DFT-PBEsol run on Na2NiFeF7 (space group Imma), neutral Fe vacancy, 44-atom cell (remark: not the ground state) finished: M_tot per cell = 20 μB, maximum atom-resolved spin moment = 3.940 μB
TASK run on Ta4SnC2As (space group P-6m2) finished: density of states within about 0.4 eV of the Fermi energy = 0.352 states/eV per atom
PET-OMat-S (machine-learned potential) run on (111)-oriented Y2FeGa6 surface (space group Fm-3m), 9.9 Å film finished: specific surface energy = 0.98 J/m²
PBEsol+D3(BJ) run on Bi2Sb4Se3Te6 (space group Cm), two-dimensional structure, 2 layers finished: calculated energy band gap = 0.45 eV